Computed values

compound & space group & functional & result & expt. \\
\hline
CuGaSi$_{2}$As$_{4}$ & I$\bar{4}$ & r2SCAN+rVV10 & density 4.87 g/cm³; energy above competing phases -13 meV/atom; cohesive energy 3.83 eV/atom & - \\
TlBi3 & Im-3m & r2SCAN+rVV10 & density 10.52 g/cm³; energy above competing phases 123 meV/atom; cohesive energy 2.39 eV/atom; states at Fermi level 0.74 per eV per atom & - \\
PrN & R3m & optB86b-vdW & density 7.34 g/cm³; energy above competing phases -232 meV/atom & PrN (Fm-3m): density = 7.465 g/cm³ (X-ray) \\
BaSr$_{2}$V$_{2}$O$_{8}$ & R$\bar{3}$m & r2SCAN+rVV10 & density 4.84 g/cm³; energy above competing phases -1 meV/atom; cohesive energy 6.15 eV/atom & - \\